Simulation summary

LAK predicts that tetragonal Cs$_2$TlCl$_5$ [I4mm, no. 107] (uniaxial strain ε = +1.5% along [110]) has a hole mass (harmonic mean over directions) of 2.057 m_e, an energy relative to the unstrained cell of 0.226 meV/atom and a uniaxial stress, positive in tension of 0.174 GPa. LAK gives tetragonal selenium trioxide [P$\bar{4}$2$_1$c, no. 114] (4 GPa) (remark: doubtful) a hole mass (harmonic mean over directions) of 6.065 m_e. r²SCAN+D4 gives triclinic C$_4$H$_6$N$_4$O$_3$Se$_2$ [P$\bar{1}$, no. 2] (remark: doubtful) a hole mass (harmonic mean over directions) of 6.091 m_e. rev-vdW-DF2 predicts that trigonal SiP$_2$O$_6$F$_2$ [P$\bar{3}$, no. 147] (+0.75% biaxial strain parallel to (0001)) (remark: doubtful) has a hole mass (harmonic mean over directions) of 2.741 m_e. r2SCAN gives monoclinic barium pyrophosphate [C2/m, no. 12] (remark: doubtful) a hole mass (harmonic mean over directions) of 2.878 m_e. r²SCAN+D3(BJ) gives triclinic C$_{20}$H$_{10}$N$_4$O$_2$ [P$\bar{1}$, no. 2] (4 GPa) a hole mass (harmonic mean over directions) of 2.335 m_e. r2SCAN gives orthorhombic NaTlAu$_2$I$_4$ [I222, no. 23] a hole mass (harmonic mean over directions) of 0.921 m_e. PBEsol gives tetragonal FrK$_2$NbO$_4$ [I$\bar{4}$2m, no. 121] (+3% shear deformation between [110] and [001]) a hole mass (harmonic mean over directions) of 2.675 m_e, an energy relative to the unstrained cell of 0.683 meV/atom and a shear stress of 0.363 GPa. r²SCAN+D3(BJ)-ATM gives monoclinic C$_3$H$_8$ClNO$_4$ [P2$_1$/c, no. 14] (1 GPa) (remark: doubtful) a hole mass (harmonic mean over directions) of 4.635 m_e. r2SCAN gives Ag2S [Cmcm] (remark: doubtful) a hole mass (harmonic mean over directions) of 0.558 m_e. When Ag2S (β) is measured, the hole mass is 0.23 m_e. r2SCAN predicts that orthorhombic BaPbSn$_2$O$_6$ [Pmm2, no. 25] (-4.5% biaxial strain parallel to (010)) (remark: doubtful) has a hole mass (harmonic mean over directions) of 0.937 m_e and an energy relative to the unstrained cell of 67.18 meV/atom. rVV10 gives triclinic PdS$_2$Br$_6$ [P$\bar{1}$, no. 2] (remark: doubtful) a hole mass (harmonic mean over directions) of 1.403 m_e. TASK gives hexagonal scandium phosphate [P6$_2$22, no. 180] (using the AlPO$_4$ cell parameters) a hole mass (harmonic mean over directions) of 3.001 m_e. PBEsol+SOC gives hexagonal CsLaTe$_2$ [P6$_3$/mmc, no. 194] a hole mass (harmonic mean over directions) of 0.568 m_e. r2SCAN predicts that rhombohedral KBiSn$_2$O$_6$ [R3, no. 146] has a hole mass (harmonic mean over directions) of 2.084 m_e and a median energy of the optical transitions of 7.392 eV. LDA gives orthorhombic H$_5$NCl$_2$ [Imm2, no. 44] (remark: doubtful) a hole mass (harmonic mean over directions) of 3.675 m_e. r2SCAN predicts that triclinic ScGaNb$_2$O$_8$ [P$\bar{1}$, no. 2] (+1.5% biaxial strain parallel to (010)) (remark: doubtful) has a hole mass (harmonic mean over directions) of 2.289 m_e. PBEsol predicts that Y4C3 [I-43d] (at 3 GPa) (remark: doubtful: the gap is so narrow that the bands may be inverted) has a hole mass (harmonic mean over directions) of 0.089 m_e. r2SCAN predicts that rhombohedral RbKSrCr$_2$O$_8$ [R3m, no. 160] (remark: doubtful) has a hole mass (harmonic mean over directions) of 2.782 m_e. rev-vdW-DF2 predicts that 1T-HfSe2 [P-3m1] (+4.5% uniaxial strain along [1-100]) has a hole mass (harmonic mean over directions) of 0.310 m_e and a uniaxial stress, positive in tension of 4.652 GPa. TPSS predicts that trigonal HfGeSi$_2$O$_8$ [P3, no. 143] (+1.6% biaxial strain parallel to (0001)) (remark: doubtful) has a hole mass (harmonic mean over directions) of 2.363 m_e. HLE17 gives monoclinic AgAlSe$_2$O$_8$ [C2/m, no. 12] (remark: doubtful) a hole mass (harmonic mean over directions) of 4.486 m_e. rVV10 predicts that orthorhombic PbSnS$_2$ [Amm2, no. 38] has a hole mass (harmonic mean over directions) of 0.214 m_e. r2SCAN predicts that rhombohedral KNaBeGeBr$_6$ [R3, no. 146] (remark: doubtful) has a hole mass (harmonic mean over directions) of 3.192 m_e.